Computed values

Task: estimate the GGA-PBEsol result for Fe on the Ga site in In$_{2}$GaP$_{2}$Sb (space group P3m1, no. 156) (1 out of 4) (remark: doubtful).
Answer: substitution energy 1.3 eV

Task: estimate the GGA-PBEsol result for Ce on the Si site (site 1 of 4) in GeSi$_{2}$N$_{4}$ (space group Pm, no. 6) (1 out of 8) (remark: doubtful).
Answer: substitution energy 3.1 eV

Task: estimate the PET-OMat-S (machine-learned potential) result for Sn on the In site (site 3 of 3) in In$_{5}$Ga$_{2}$P$_{7}$ (space group Cm, no. 8) (1 out of 10).
Answer: substitution energy 0.7 eV

Q: What does GGA-PBEsol give for Ga on the Si site (next to 4 Si) in SiGe (space group P-3m1, no. 164) (-1.2% biaxial strain in the (0001) plane, 1/16 doping)?
A: The substitution energy is 0.4 eV.